Simulation summary

* Rh3NbMg2 (space group No. 164): r2SCAN Bader volume averaged over Mg sites 5.1 Å^3, Bader volume averaged over Nb sites 13.3 Å^3, Bader volume averaged over Rh sites 22.3 Å^3
* KLaCdO3 (space group P21/m): r2SCAN Bader volume averaged over K sites 17.6 Å^3, Bader volume averaged over La sites 18.6 Å^3, Bader volume averaged over Cd sites 15.8 Å^3, Bader volume averaged over O sites 14.8 Å^3